Computed values

We ran HSE06 on r2SCAN+rVV10 geometries on polar orthorhombic HfO2 (space group Pca2_1) with 6.25% of the cations replaced by Gd and 6.25% by Nb (σ = 0, one Hf28Gd2Nb2O64 SQS supercell, coherent polarization reversal with polar/spacer layer exchange) (remark: not checked against measurements; may be too low, as this method's own top may lie elsewhere; another path to the same state is lower) and found that its transition-state energy for polarization switching, relative to the initial polar state is 32.7 meV per formula unit.

We ran HSE06 on r2SCAN+rVV10 geometries on polar orthorhombic (Pca21) ZrO2 with In on 12.5% of the cation sites and Ta on 12.5% of the cation sites (stress-free, one quasi-random Zr24In4Ta4O64 cell, lowest unconstrained path found for polarization reversal in 32 formula units) (remark: not checked against measurements) and found that its transition-state energy for polarization switching, relative to the initial polar state is 28.9 meV per formula unit.